| Crystal | Symmetry | System | Theory | Remark | Result |
|---|---|---|---|---|---|
| zinc-blende ZnTe | - | magnesium substitutional on zinc, neutral, 1e20 defects/cm³ | r2SCAN + T-matrix and Boltzmann transport | this method missed its lab check; the change in the bonds probably reaches beyond the atoms calculated | κL (300 K, boundary MFP 20 nm) 2.91 W/(m·K); κL (300 K, boundary MFP 100 nm) 6.12 W/(m·K); κL (300 K, boundary MFP 1000 nm) 11.8 W/(m·K) |
| transition state of the gas-phase ligand exchange MoHCp(CO)3 + SiH3N(CH3)2 → Mo(N(CH3)2)Cp(CO)3 + SiH4 | - | singlet path | ωB97X-D3(BJ) | - | unsigned imaginary frequency νi 266 1/cm; length of the extra molybdenum-silicon bond connecting the two reaction partners 3.20 Å; Mayer bond order of the extra molybdenum–silicon bond connecting the two reactant fragments 0.17; Hirshfeld charge of the first reactant fragment 0.16 e |
| RhH(PF3)4* → Rh(PF3)4* + H* on Rh(111) precovered with 7.6 H/nm² | - | 1.57 nm² cell | harmonic transition-state theory on rev-vdW-DF2 | this method missed its lab check on clean surfaces' barriers; may be too fast, as any rise to the separated fragments isn't counted | log10 of the forward rate coefficient in s⁻¹ at 200 °C 11.6; log10 of the forward rate coefficient in s⁻¹ at 300 °C 11.8; log10 of the forward rate coefficient in s⁻¹ at 400 °C 12.0; log10(sr) at 300 °C, with sr the reactive sticking coefficient without blocking by the layer 0.0 |
| amorphous In-Ga oxide (In:Ga = 3:1) | - | Ga atom (neighbours O at 1.93, 1.95, 1.96, 1.99, 2.03 and 2.16 Å; nearest metal Ga at 2.90 Å), defect-free, quenched sample 8 | LAK ΔSCF on r2SCAN geometries | not checked against measurements; a learned potential made the glass | EB(Ga 2p) − ⟨EB(Ga 2p, defect-free film)⟩ -0.13 eV |
| gas-phase reaction CoCp(CO) + Si(OOH)(OSiH3)3 → CoH(OOSi(OSiH3)3)Cp(CO) | - | second reactant: a molecular model of a hydroperoxide; surface modeled: silica | transition-state theory with Eckart tunneling on PW6B95-D3(BJ)//ωB97X-D3(BJ) | not checked against measurements; needs a change of spin, so may be far slower | log10(k∞/cm³ molecule⁻¹ s⁻¹) at 100 °C on the singlet surface -27.5; log10(k∞/cm³ molecule⁻¹ s⁻¹) at 200 °C on the singlet surface -25.5; log10(k∞/cm³ molecule⁻¹ s⁻¹) at 300 °C on the singlet surface -24.2; log10(k∞/cm³ molecule⁻¹ s⁻¹) at 400 °C on the singlet surface -23.3 |
| the gas-phase ion-pair formation e⁻ + guan → (CH3)2CHNCNCH(CH3)2⁻ + NMe2⁺ (rearranged) + e⁻ | - | parent molecule: the neutral radical of the N,N'-diisopropyl-2-dimethylamidoguanidinato ligand | PBE0-D3(BJ)//ωB97X-D3(BJ) | not checked against measurements | thermodynamic threshold (T = 0 K) 7.05 eV |
| zinc-blende AlP | F-43m | Sb on Al's site, neutral | PBEsol (partly with r2SCAN force constants) + T-matrix | not checked against measurements; from a small supercell, whose images affect the defect strongly; the force constants are rough | minimum resonant phonon-scattering frequency, sharp or broad, from the phase shifts δ(ω) 1.4 THz |
| metal-ferroelectric-metal stack of (111)-oriented Pca2_1 Hf0.5Zr0.5O2 and Rh(111) electrodes at zero bias | - | 6 cation planes thick, ordered alloy, fcc Rh strained to fit the film, abrupt single-domain model, polarization counted from cubic fluorite, with 1/2 O removed and 1/2 F added for each outermost cation at its top interface | PBEsol on r2SCAN+rVV10 geometries | not checked against measurements | polarisation-induced change in mean electron barrier Δφn (both interfaces, up state minus down state) 0.04 eV; energy difference between polarization states (up minus down) 0.02 J m-2 |
| alpha-aluminum oxide | R-3c, no. 167 | iridium at an interstitial site, charge 0, spin 1/2, about C1 symmetry, nucleus: Al with 5 O at 1.80 to 2.02 Å, 2.4 Å from the atom with the most spin | DD-PBE0 on HSE06 geometries | this charge is never the stable one; the isotropic part lacks core polarization | a_iso(²⁷Al) -22.4 MHz; ²⁷Al dipolar hyperfine coupling b (A∥ = a_iso + 2b) -0.53 MHz |
| unsupported (010) nanosheet comprising 6 cationic layers of orthorhombic Pca21-HfO2 | - | polar axis c, with 1 NH3 taken up on each face per 26 Å² cell | HSE06 on r2SCAN+rVV10 geometries | not checked against measurements; the bare film is only metastable | E_ads per NH3 on the clean slab (negative if exothermic) -1.436 eV |
| NbSi2 (niobium disilicide) | P6_222, no. 180 | freestanding [10-10]-oriented nanowire, 0.97 nm in diameter,, 42 atoms per repeat, as Nb14Si28 | PBEsol on rescaled r2SCAN geometries | - | density of states at the Fermi level 0.400 states/(eV atom) |
| a-Na2Si2O5 | - | one He atom, at one cell's lowest site, centred 2.87 Å from the nearest atom of the undisturbed glass, closest contact He to Na 2.87 Å | rev-vdW-DF2 on r2SCAN+rVV10 geometries | not checked against measurements; a learned potential made the glass | binding energy of the dissolved species in the host (free gas as zero, negative if bound) -0.03 eV |
| 2H-tungsten diselenide | - | pair made of a tantalum substitutional on tungsten and a chlorine substitutional on selenium, 2H polytype, at the measured lattice, charge 0, Cs symmetry, atom: the defect's Cl, with 2 W and 1 Ta as neighbours | RPBE | - | Einstein wavenumber ν̃_E in the stiffest direction with the remaining atoms held fixed 274 1/cm |
| B4 zinc oxide | - | cerium substitutional on zinc, charge +2, no free-carrier scattering, 1e20 defects/cm³ | HSE06 (partly with r2SCAN force constants) + T-matrix and Boltzmann transport | the same calculation in r2SCAN missed its lab check on dopants that give free carriers | mean phonon-defect scattering rate at 1.5 THz (mass perturbation only) 1.8 ns⁻¹; mean phonon-defect scattering rate at 2 THz (mass perturbation only) 10 ns⁻¹; mean phonon-defect scattering rate at 3 THz (mass perturbation only) 36 ns⁻¹; mean phonon-defect scattering rate at 4 THz (mass perturbation only) 24 ns⁻¹ |
| gaseous SiH3(CH2tBu) | - | name: (neopentyl)silane | binary-encounter-Bethe (BEB) theory on G0W0 levels//ωB97X-D3(BJ) | not checked against measurements | E(σ_max) for electron-impact ionization 70 eV |
| Al7BN8 | Cm, no. 8 | tungsten substitutional on boron, an ordered alloy | r2SCAN meta-GGA | - | Bader charge of the W atom in charge state +3 2.58 e; Bader charge of the W atom in charge state +2 2.30 e; Bader charge of the W atom in charge state +1 1.98 e; Bader charge of the W atom in charge state -1 1.15 e |
| Si0.5Ge0.5(100) surface with OH bound to the Si atom and H to the Ge atom of each dimer, on alternating sides of the row | - | Cl atom (bonded to Si of the surface) of reacted ClF3 (split into Cl (on Si) and 3 × F (on Si)), coverage 0.82 per nm² | PBEsol ΔSCF on r2SCAN+rVV10 geometries | not checked against measurements; one random arrangement of the alloy; other products may be lower | chlorine 2p3/2 core-electron binding energy shift (ΔCEBE) from Cl bonded to 3 F in gaseous ClF3 -8.23 eV |
| Al(CH3)3 adsorbed on the CH3O-precovered Al-terminated Al3Ta(110) surface (8.6 CH3O/nm²) | - | 1.4 nm² cell | r2SCAN+rVV10//rev-vdW-DF2 | the layer has a lower arrangement that the search missed; a rough estimate, and no saddle; the path's top lies elsewhere | energy barrier for the molecule to penetrate the adlayer, relative to the gas phase 2.12 eV |
| solid Ga2(C4H11OSi)2(CH2SiMe3)4 (C4H11OSi has SMILES C[Si](C)(C)C[O-], CH2SiMe3 has SMILES C[Si](C)(C)[CH2-]) | - | molecular crystal, space group P-1, 2 formula units per primitive cell | PBE0-D4//rev-vdW-DF2 | the same calculation in rev-vdW-DF2 missed its lab check on differences between like compounds; melting and decomposition are ignored; this method overstates metal-organics' vapor pressures, on average over tenfold | log10(p_vap/Pa) at 25 °C -4.6; log10(p_vap/Pa) at 150 °C 2.9; log10(p_vap/Pa) at 200 °C 4.7; log10(p_vap/Pa) at 250 °C 6.2; T_sub(P_vap = 1 Torr) 406 K |
| reaction HfCp2Cl* → HfCpCl* + (Cp)* on Hf/N-terminated HfN(100) | - | - | optB88-vdW//rev-vdW-DF2 | the same calculation in rev-vdW-DF2 missed its lab check | forward barrier Ea,fwd, referenced to the adsorbed reactant 0.06 eV |
| BCl3/IrO2(110), clean surface | - | coverage 0.83 per nm², reacted: split into BCl2 (on Ir and O) and Cl (on Ir), 1 B-Cl bond opened | r2SCAN+rVV10 | this method missed its lab check; the thin slab distorts; other products may be lower | reactive chemisorption energy, gas-phase reference (negative = exothermic) -3.98 eV |
| diffusion of the interstitial C along the (112)[1-10] symmetric tilt grain boundary in θ-CuAl2 | - | - | r2SCAN meta-GGA | not checked against measurements; some host atoms leave their sites in the lowest form | migration activation energy Ea,m parallel to [1-10] 1.54 eV; migration activation energy Ea,m parallel to [11-1] 1.54 eV; lowest-direction migration energy relative to bulk 0.69 eV; migration barrier in the easiest direction minus the bulk's, plus the segregation energy 0.40 eV |
| the aqueous equilibrium [Ba(H2O)9]²⁺ + H2PO4⁻ ⇌ [Ba(H2PO4)(H2O)8]⁺ + H2O | - | ligand, in any protonation state: phosphate | ωB97M-V/C-PCM//B3LYP-D4 with no outer waters | the same calculation in ωB97M-V/SMD missed its lab check | log10 of the complex formation constant at 25 °C 1.7 |
| rutile germania | - | tungsten substitutional on germanium, charge +1, 1 unpaired electron, no free-carrier scattering, 1e20 defects/cm³ | PBEsol (partly with r2SCAN force constants) + T-matrix and Boltzmann transport | the same calculation in r2SCAN missed its lab check on dopants that give free carriers; the defect's scattering is probably a little low; leaves out scattering by the defect's spin or reorientation | average inverse relaxation time for phonon-defect scattering at 1.5 THz 0.79 ns⁻¹; average inverse relaxation time for phonon-defect scattering at 2 THz 3.1 ns⁻¹; average inverse relaxation time for phonon-defect scattering at 3 THz 50 ns⁻¹; average inverse relaxation time for phonon-defect scattering at 4 THz 120 ns⁻¹; average inverse relaxation time for phonon-defect scattering at 6 THz 56 ns⁻¹; average inverse relaxation time for phonon-defect scattering at 8 THz 36 ns⁻¹ |
| gaseous Y(OH)(OEt)2 | - | name: diethoxo(hydroxo)yttrium | ωB97M-V//ωB97X-D3(BJ) | - | energy change on structural relaxation of the cation after vertical ionization -0.74 eV; anion relaxation energy (E_relaxed − E_neutral geometry) -0.18 eV |
| amorphous In-Ga-Zn oxide (In:Ga:Zn = 2:1:2) | - | In atom (bonded to 5 O at 2.03 to 2.21 Å), defect-free, quenched sample 5 | LAK on r2SCAN geometries | such values missed their lab check, which had only other elements; a learned potential made the glass | nuclear quadrupole interaction constant C_Q(¹¹⁵In) 224 MHz |
| atomic O adsorbed on Ru(10-15) precovered with 0.6 cymene per nm² | - | 1.69 nm² cell, cymene: p-cymene | rev-vdW-DF2 | this method missed its lab check on clean surfaces; the search may have missed a lower arrangement of the layer; the clean surface's cell may differ in width | coverage-induced change in adsorption energy from the clean surface (positive if weaker) -0.03 eV |
| the gas-phase protolysis Ru(acac)2(CO)2 + HCOOH → Ru(HCOO)(acac)(CO)2 + Hacac | - | Hacac: acetylacetone (enol), acac: acetylacetonate | r2SCAN-D4 on a saddle from the learned potential OrbMol-v2 | not checked against measurements; DFT didn't confirm this saddle | singlet transition-state energy without ZPE relative to the free reactants 30.3 kJ/mol |
| aqueous cleavage of the Si-H bond of Si(CH3)3-H (a cluster model of hydrogen-rich SiC or SiCO) by F⁻ | - | 3 further explicit waters, etchant at 1 mol/L, an alternative to the lowest path found, associative path | LC-ωPBE-D3(BJ)/SMD//B3LYP-D4 | this method missed its lab check | ΔG‡(25 °C, largest rise from reactants or any earlier minimum) 124.3 kJ/mol |
| amorphous In-Ga oxide (In:Ga = 1:2) | - | O atom (bonded to 3 In; 2.98 Å from the defect) at interstitial H (charge -1; as a hydroxyl; nearest metals In at 2.5 Å, In at 2.5 Å, In at 2.5 Å, Ga at 2.9 Å and Ga at 3.1 Å) | HSE06 on r2SCAN geometries | such values missed their lab check; a learned potential made the glass; metals trap two of the electrons, and in HSE06 such forms are almost never as stable as charge +1; includes a lasting rearrangement of the glass | C_Q (e²qQ/h) of ¹⁷O 5.32 MHz |
| bare (001) face of tetragonal W2N adopting the β-Mo2N structure | - | ordered monolayer of the thiol C12H26S (R-SH → RS* + ½ H2, R = dodecyl), 3.64 molecules per nm², 2 per cell | r2SCAN+rVV10 on rev-vdW-DF2 geometries | not checked against measurements | work function of the surface without the monolayer 3.92 eV |
| the aqueous reaction H3PO4 + SiH2(OH)(GeH3) → H2O + P(O)(OH)2(OSiH2GeH3) | - | undissociated molecules at 1 mol/L in pure water, no explicit solvent | LC-ωPBE-D3(BJ)/SMD//B3LYP-D4 | checked against only a few measurements | ΔG of reaction (25 °C) 0.7 kJ/mol |